| compound | symmetry | method | remark | net magnetic moment μ [μB/atom] |
|---|---|---|---|---|
| Ti2VO6 | P42/mnm | r2SCAN+U | - | 0.0 |
| Cu2SnTeSe2 | Cmc21 | r2SCAN+rVV10 | - | 0.0 |
| CsAlF4 (cesium tetrafluoroaluminate) | P-62m | r2SCAN+rVV10 | - | 0.0 |
| Y5Os2O12 | C2/m | r2SCAN meta-GGA | - | 0.0 |
| Ca2ZrTiGe2O10 | P-1 | r2SCAN meta-GGA | - | 0.0 |
| Li3LuO3 | R-3 | HSE06 hybrid DFT | - | 0.0 |
| Ba5Bi2O2 | Ima2 | r2SCAN meta-GGA | - | 0.0 |
| Nd4Zn3Ga | R-3m | r2SCAN meta-GGA | 4f moments left out | 0.0 |
| Ag3Te2 | P-421m | HSE06 hybrid DFT | - | 0.0 |
| kesterite Cu2ZnSiTe4 | - | HSEsol | - | 0.0 |
| Al2SnTe | I-42d | HSE06+D3 | - | 0.0 |
| MnGa3 | P42/mnm | r2SCAN meta-GGA | - | 0.0 |
| SrAu2GeS4 | I222 | r2SCAN+rVV10 | - | 0.0 |
| Pr5GeSi2 | I4/mcm | DFT (PBEsol) | 4f moments left out | 0.0 |
| Sc4Sb3 | I-43d | r2SCAN+rVV10 | - | 0.4 |
| Lu3Sc | P63/mmc | DFT (PBEsol) | - | 0.0 |
| MnCoAl2 | I4/mmm | r2SCAN meta-GGA | the magnetic order is undecided | 0.0 |
| Ta3NbSe2 | P4mm | r2SCAN+rVV10 | - | 0.0 |
| LuIr2 | Fd-3m | r2SCAN meta-GGA | - | 0.0 |
| Ag5Cl7 | P-1 | r2SCAN+rVV10 | - | 0.0 |
| ZnNiGe2O6 | C2/c | r2SCAN+U | - | 0.0 |
| ZnZrNb2O8 | C2/c | HSE06 hybrid DFT | - | 0.0 |
| Cd4SeS3 | P-43m | r2SCAN+rVV10 | - | 0.0 |
| SrCuGe | P-6m2 | r2SCAN meta-GGA | - | 0.0 |
| BaIn4Se7 | Pmn21 | r2SCAN+rVV10 | - | 0.0 |
| thortveitite-type scandium pyrogermanate | - | r2SCAN+rVV10 | - | 0.0 |
| Sc5SbSe4 | Immm | r2SCAN meta-GGA | - | 0.0 |
| SrIr2P2 | P3221 | r2SCAN meta-GGA | - | 0.0 |
| Sn5Se4 | P21/c | r2SCAN+rVV10 | - | 0.0 |
| KZn2(BO3)Cl2 | R32 | r2SCAN meta-GGA | - | 0.0 |
| Sr3HoRhO6 | R-3c | r2SCAN+rVV10 | 4f moments left out | 0.0 |
| Er2Be2GeO7 | P-421m | r2SCAN meta-GGA | 4f moments left out | 0.0 |